Sc-rich anti-phase boundary on the (1 0 0) plane with translation vector 1/2[1 1̄ 1] in ScAl (CsCl structure) by RPBE (remark: not checked against measurements) => antiphase domain boundary energy at the elemental aluminum chemical potential 1.164 J/m²
Mo-rich antiphase boundary on (0 0 1) with displacement vector 1/3[0 0 -1] in C11b MoSi2 by DFT (PBEsol) (remark: not checked against measurements) => antiphase domain boundary energy at the elemental silicon chemical potential 2.744 J/m²